1. free-standing (01-11) film of 6 cation layers cut from hexagonal (P-3m1) La2O3, Miller indices referred to a 3.9 × 3.9 × 6.1 Å cell, 2×1 surface cell, 5 HF adsorbed per 55 Å² cell on each surface: r²SCAN+rVV10 (remark: not checked against measurements) mean bond length of F bound to 5 cations (inside the film) 2.69 Å, mean Bader charge of F bound to 5 cations (inside the film) -0.84 e